[r2SCAN+rVV10] amorphous Si36N22C28H54 (SiCN:H, [H] = 39 at.%), reaction Si-N + CH3OH → Si-OCH3 + H-N of one molecule with one Si-N bond, lowest identified by screening such bonds (remark: barely checked against measurements; the glass is a bond-switching model; probably about 0.2 eV too low, to judge by coupled cluster on molecules; the attacked bond doesn't fully break): transition-state energy relative to the gas-phase molecule and pristine glass = 0.34 eV